DFT results

Task: estimate the DFT (LDA) result for wz-Zn$_{0.67}$Mg$_{0.33}$O with Sc and compensating vacancies on 12.5% and 6.25% of the cation lattice sites, respectively (stress-free, one quasi-random Zn23Mg16Sc6O48 cell) (remark: not checked against measurements).
Answer: longitudinal sound speed along c at open circuit 5.54 km/s